DFT results

## rhombohedral SrCu<sub>2</sub>Ga (R-3m, No. 166)
TASK results
remark: not checked against measurements
combined area of the spin-up and spin-down Fermi surfaces: 24.0 Å⁻²
v<sub>F</sub> (Fermi-surface average): 9.40 ×10⁵ m/s
g(E<sub>F</sub>), electronic density of states per atom at the Fermi level: 0.416 states/(eV atom)

## SiO<sub>2</sub> on InGaZnO<sub>4</sub> (both amorphous, model 2), Si atom (bonded to 4 O at 1.56 to 1.88 Å; 2.9 Å from the defect's centre; 4.9 Å into the amorphous SiO2 from the interface) at an O vacancy (charge +2; 4.4 Å into the amorphous SiO2 from the interface) in a stack
HSE06 ΔSCF results
remark: atoms' shifts narrowly missed their lab check; one small model of the interface; not converged with the cell's size; the frozen core made Si's shifts 12% too large in test molecules
ΔE<sub>B</sub>(Si 2p) relative to the same atom in the defect-free system: 2.37 eV